[r2SCAN+rVV10] Ag2SiS3 [P21/c], (001) face: ionization potential = 5.73 eV
[DFT-HSE06] Sr2Sb2O7 [Imma]: n-type Fermi surface complexity factor Nv*K* from HSE06 = 1, effective mass m* of electrons along the axis of smallest mass from the HSE06 hybrid functional = 0.32 m0, HSE06 electron effective mass along the heaviest direction = 0.35 m0, assured Fermi surface complexity factor for electrons from HSE06 = 1, assured HSE06 electron DOS effective mass = 0.33 m0, smallest vertical energy difference, up to 5 eV, between the electron band and the next band near the conduction band edge in HSE06 = 3.29 eV
[DFT-r2SCAN] zinc indium gallium oxide (ZnInGaO4) [C2/m], neutral vacant oxygen site (Va(O)): ΔM_tot per vacancy = 0.00 μB
[r2SCAN+rVV10] Cs2MgSnTe4 [I-42m], neutral Mg vacancy: ΔM_tot per vacancy = 0.00 μB
[DFT-r2SCAN] cobalt manganese antimonide (Co2MnSb) [P4/mmm]: ΔHf = -0.06 eV atom⁻¹
[DFT-HSE06] tin niobium oxide (SnNbO4) [Cm]: calculated band gap = 1.90 eV
[DFT-r2SCAN] scandium vanadium molybdenum oxide (Sc7V8MoO32) [C2]: V/N = 10.4 Å3/atom
[DFT-r2SCAN] zirconium nitride (Zr8N7) [C2/m]: Wulff shape elongation = 1, particle flatness (Wulff model) = 1.01, percentage area of the main crystallographic form in the equilibrium habit = 63 %, area-averaged γ of the equilibrium crystal shape (ECS) = 1.648 J m-2, 5 nm particle formation energy = -1.643 eV atom⁻¹, particle sphericity from the Wulff construction = 0.82
[r2SCAN+rVV10] Mg2InTaO6 [R3]: shear modulus G = 88 GPa, elastic modulus = 225 GPa
[r2SCAN+rVV10] strontium yttrium selenide (SrY2Se4) [Pnma]: hydrogenic donor ionization energy ED = 43.1 meV, effective donor Bohr radius aD = 10.7 Å, total (electronic + ionic) dielectric constant ε0 for screening of a point charge = 15.5
[DFT-r2SCAN] pyrite PtN2, iron in an interstitial position (Fe(i)): Eb of one added Fe atom = -9.06 eV, volume change on inserting one Fe atom = 20.8 Å^3, total magnetic moment of the cell with one extra Fe atom relative to the pristine cell = 2.01 μB
[DFT-r2SCAN] intermetallic Mg2IrCu3 [R-3m]: density ρ = 8.26 g/cc, formation energy with respect to competing phases = -18 meV atom⁻¹, cohesive energy = 3.92 eV atom⁻¹, DOS at the Fermi level = 0.42 per eV per atom
[r2SCAN+rVV10] calcium zinc oxide (Ca5ZnO6) [C2/m], (131) face: E_surf = 0.90 J m-2
[DFT-r2SCAN] Zr2InN MAX phase: shear modulus G = 86 GPa, elastic modulus = 215 GPa
[r2SCAN+rVV10, for its lowest face] Rb2AuCd [R3m]: specific surface energy = 0.10 J m-2, Φ = 2.08 eV
[r2SCAN+rVV10] intermetallic LaPt4Ga6 [P-6m2], (10-10) face: E_surf = 1.46 J m-2
[DFT-r2SCAN] platinum bismuth antimonide (Pt2Bi3Sb) [P21], (100) face: meta-GGA (r2SCAN) adsorption energy for *H = -0.071 eV, *CO adsorption energy ΔE from r2SCAN = -0.96 eV, atomic hydrogen adsorption energy minus CO adsorption energy from the r²SCAN meta-GGA = 0.89 eV
[r2SCAN+rVV10] CoIn2 [Fddd], (011) surface: E_vac − EF = 4.27 eV
[DFT-r2SCAN] CaIr2Si [I41/amd]: V/N = 18.1 Å3/atom
[DFT-r2SCAN] hafnium niobium boride (HfNbB4) [Immm]: net magnetic moment μ = 0.00 Bohr magnetons per atom
[the study of adsorption in BEEF-vdW (on RPBE's structures)] intermetallic Sr3NiZn2 [Pnma], (101) face, slab: large: σ_BEEF-vdW(ΔE_ads(H)) = 0.14 eV, σ_BEEF-vdW(ΔE_ads(S)) = 0.22 eV, BEEF-vdW ensemble standard deviation of E_ads(H) − E_ads(S) = 0.16 eV
[DFT-r2SCAN] intermetallic Ti6Rh7Ga16 [Fm-3m], (211) face: E_surf = 1.51 J m-2
[DFT-r2SCAN] La15InSi24O72 [P1]: net magnetic moment μ = 0.00 Bohr magnetons per atom
[DFT-r2SCAN] intermetallic AuIn3 [P42/n], (100) face: E_surf = 0.46 J m-2